| formula | symmetry | theory | remark | result |
|---|---|---|---|---|
| MgPd5Al4 | P4/mmm | GGA-PBEsol | - | ΔHf -0.88 eV atom⁻¹ |
| MoRu | Pmma | GGA-PBEsol | without LO-TO splitting | maximum zone-center phonon frequency (no LO-TO splitting) 214 cm⁻¹ |